Simulation summary

[CCSD(T) at the basis limit] molecular (HO)3Si-OH: homolytic Si–O bond cleavage energy = 6.005 eV, ΔE for the reaction with one F atom = -1.186 eV, energy of reaction with the CF radical = -2.212 eV